Calculated properties

Calculations on the Zn$_\text{Al}$ defect in Al2 In1 N7 Sc4 (R-3m) (16.7% Zn) with r²SCAN yield a lattice constant a of 3.138 Å, a lattice constant c of 53.08 Å, a mean distance from the doped site to its 6 nearest neighbours of 2.244 Å and a change in volume per atom of 0.889 %.
With HSE06, we obtain for the (0 1 0) Ge1 S5 Sc6 surface (C2/m) (5.5 Å film) a density of states within about 0.2 eV of the Fermi level of 0.299 states/eV per atom.
Calculations on a two-dimensional structure of ordered GaTe$_{0.375}$Se$_{0.625}$ (Cm) (1 layer) with HSE06+D3 yield a calculated band gap of 2.3 eV.
Calculations on the Hg$_\text{Ag}$ defect in Ag1 F4 Pt1 (Fmmm) (1 in 4) with r²SCAN yield a density of states within about 0.4 eV of the Fermi level of 0.947 states/eV per atom.
With r²SCAN+SOC, we obtain for Ta substituting for Ti in TiNiAl5 (R3m) (1 in 4) a density of states within about 0.4 eV of the Fermi level of 0.469 states/eV per atom.
Calculations on the (110) surface of TiTaNb2N4 (P4mm) (6.5 Å film) with r²SCAN yield a calculated band gap of 0.0 eV.
Calculations on the P$_\text{O}$ defect in Ge1 Hf1 O4 (C2/c) (1 in 16) with PBEsol yield a substitution energy of 7.3 eV.
With PET-OMAD-S (machine-learned potential), we obtain for the V$_\text{Zn}^{×}$ defect (5-fold site) in Ba1 Pt1 Zn3 (I4mm) (25-atom cell, from the pure elements) a formation energy of 0.5 eV.
Calculations on Br2 Cl2 Hf1 (P2/c) with r²SCAN+rVV10 yield a calculated widest gap near the Fermi level of 3.727 eV and a calculated gap between filled and empty levels of 3.727 eV.
Calculations on a (11-20)-oriented film of Co1 In2 Ni1 Sb2 (about 9 Å thick ({110} on the underlying cubic axes)) with PBEsol yield a lattice constant a of 7.517 Å, a lattice constant b of 7.530 Å, a mean distance to the nearest neighbour of 2.584 Å and a height between the outermost atoms of 6.760 Å.
Calculations on the (0001) In3 Mg2 surface (R-3m) (12.2 Å film) with PBEsol yield a surface energy of 0.6 J/m2.
With MS-PBEl, we obtain for the (10-10) Au2 Ga1 Sr1 surface (P6$_{3}$/mmc) (11.7 Å film) a density of states within about 0.2 eV of the Fermi level of 0.555 states/eV per atom.